Calculated properties

[r2SCAN with HSE06 band edges] α-strontium orthophosphate (space group R-3m), Li_{Sr}, site 6c at 0 0 0.21 (remark: further charges may be stable): spectral width of the emission at room temperature (e⁻ capture, initial q = 0) = 0.88 eV
[r2SCAN with HSE06 band edges] Ti2RhIrAs2 (space group Pm), Se on As's site, site 1a at 0.37 0 0.12, in the growth that favours it most (remark: further charges may be stable): defect formation energy of the +1 charge state for E_F at the valence band edge = 0.30 eV, defect formation energy of the 0 charge state for E_F at the valence band edge = 2.02 eV
[PBE0] monoclinic hafnium dioxide (space group P21/c), C_{O}-Ca_{Hf} complex: (-/0) CTL above the VBM = 3.84 eV, (3-/-) CTL above the VBM = 4.14 eV, (4-/3-) CTL above the VBM = 4.48 eV
[DFT (r2SCAN)] hexagonal Cu1 Sb3 Ti5 (space group P63/mcm), (0001) facet, top layer a half layer of Ti2Cu, then Ti3Sb3: out-of-plane displacement of outer titanium atoms (positive away from the slab centre) = -0.27 Å, out-of-plane displacement of outer copper atoms (positive away from the slab centre) = -0.27 Å